Simulation summary

CdI2-type MgI₂, free-standing 2D crystal, 2L; PBE+D3(BJ) (remark: doubtful: the result may have an error that comes from the set-up or the analysis); electron effective mass: 0.42 m0
monoclinic ZnSn₅O₆ in Pm, free-standing 2D crystal, 2L; r²SCAN+D3(BJ); electron effective mass: 0.63 m0